Computed values

According to DFT (r2SCAN), Mg2Hg3SeSTe3 [C2221] has a harmonic average of the effective mass of holes over crystal directions of 0.428 mₑ.
At the DFT (r2SCAN) level, monoclinic CaGe4O9 [C2, no. 5] (+0.5% biaxial strain in the (010) plane) (remark: doubtful) shows a harmonic average of the effective mass of holes over crystal directions of 5.657 mₑ.
According to revTPSS, monoclinic Mg6Te5Se [C2/m, no. 12] (+1.2% shear strain between [001] and [010]) (remark: doubtful) has a harmonic average of the effective mass of holes over crystal directions of 0.351 mₑ.
At the DFT (r2SCAN) level, triclinic Ag2B2S3Se [P1, no. 1] (P1 order with 42% unlike pairs) shows a harmonic average of the effective mass of holes over crystal directions of 0.882 mₑ and a total energy minus that of the C2 configuration in which 46% of pairs are unlike of 2.738 meV/atom.
According to HSE06+D3, triclinic C10H4Cl2N2S [P-1, no. 2] (at 1.5 GPa) (remark: doubtful) has a harmonic average of the effective mass of holes over crystal directions of 1.419 mₑ.
At the DFT (r2SCAN) level, rhombohedral Sr6MoW3O18 [R3, no. 146] (remark: doubtful) shows a harmonic average of the effective mass of holes over crystal directions of 6.404 mₑ.
According to r2SCAN+D3(BJ), rhombohedral As2S2Se [R-3m, no. 166] has a harmonic average of the effective mass of holes over crystal directions of 0.450 mₑ.
According to rVV10, monoclinic CH3Cl [P2_1/c, no. 14] (at 4 GPa) (remark: doubtful) has a harmonic average of the effective mass of holes over crystal directions of 1.970 mₑ.
At the DFT-PBEsol level, hexagonal NaRbLa2O4 [P-6m2, no. 187] (remark: doubtful) shows a harmonic average of the effective mass of holes over crystal directions of 1.959 mₑ.
According to rev-vdW-DF2, AsS [C2/c] (at 3 GPa) has a harmonic average of the effective mass of holes over crystal directions of 0.589 mₑ.
According to rev-vdW-DF2, rhombohedral Bi2Sb2STe5 [R3m, no. 160] (+1% uniaxial strain along [11-20]) (remark: doubtful: the gap is so narrow that the bands may be inverted) has a harmonic average of the effective mass of holes over crystal directions of 0.148 mₑ.
According to r2SCAN+D4+SOC, orthorhombic C14H9I [Pnma, no. 62] (at 1.5 GPa) (remark: doubtful) has a harmonic average of the effective mass of holes over crystal directions of 2.548 mₑ.
At the DFT (r2SCAN) level, rhombohedral ordered AlP0.2Sb0.8 [R3m, no. 160] (+1.5% biaxial strain in the (0001) plane) shows a harmonic average of the effective mass of holes over crystal directions of 0.222 mₑ, a strain energy of 4.931 meV/atom and a ⟨σ∥⟩ (tension positive) of 1.863 GPa.
Experimentally, unstrained B (β-rhombohedral, R-3m) has a hole mass of 1.8 m_e. At the LMBJ level, α-elemental boron (+1.6% biaxial strain in the (11-20) plane) shows a harmonic average of the effective mass of holes over crystal directions of 0.306 mₑ.
At the DFT (r2SCAN) level, Na4K2I5Cl [C2/m] (+2.4% shear strain between [010] and [001]) shows a harmonic average of the effective mass of holes over crystal directions of 0.996 mₑ and a shearing stress (τ) of 0.187 GPa.
At the DFT-PBEsol level, cubic tristrontium tungstate [Fm-3m, no. 225] (on the lattice of Ba3WO6) (remark: doubtful) shows a harmonic average of the effective mass of holes over crystal directions of 1.965 mₑ.